DFT results

formula & symmetry & system & functional & remark & result \\
\hline
triclinic Fr3CsH4O4 & P1 & - & HSE12s & doubtful: it includes the strain energy of another functional's geometry & enthalpy of mixing ΔH_mix from the Cmc21 end members FrHO and CsHO 0.780 meV atom⁻¹ \\
orthorhombic LiCaSb(0 0 1) & Pnma & 12.3 Å thick film & HSE12 & - & electron affinity (EA) 1.61 eV \\
tetragonal NaAlSi(1 0 0) & P4/nmm & 10.3 Å thick film & DFT (PBEsol) & - & E_surf 0.71 J/m2 \\
orthorhombic MgCdO2(0 0 1) & Pmmn & 12.8 Å thick film & DFT (PBEsol) & - & E_vac − E_VBM 5.01 eV \\
orthorhombic InAl3N4 & Amm2 & neutral V_N (next to 3 Al and 1 In), supercell of 32 atoms & RS-DDH & doubtful: the moment doesn't fit the electron count, so bands are partly filled on this k-mesh & computed width of the largest electronic gap close to E_F 2.364 eV; computed energy gap between occupied and unoccupied states 0.000 eV; total spin magnetic moment of the cell 0.750 Bohr magnetons; highest spin moment of any atom 0.066 Bohr magnetons \\
tetragonal W2Mo2GeSi7 & P4mm & neutral V_W (next to 4 Ge and 6 Si), supercell of 48 atoms & DFT (r2SCAN) & - & avg. 1NN radial relaxation around the defect (+ outward, − inward) -0.040 angstrom; maximum atomic displacement in the host lattice 0.085 angstrom \\
hexagonal Hf2As & P-62m & - & DFT (LDA) & doubtful: it includes the strain energy of another functional's geometry & formation enthalpy -0.79 eV/atom \\
monoclinic BaMnAs2O8(1 0 0) & C2/m & 4.0 Å thick film & HISS & not the ground state & highest spin moment of any atom 2.338 Bohr magnetons \\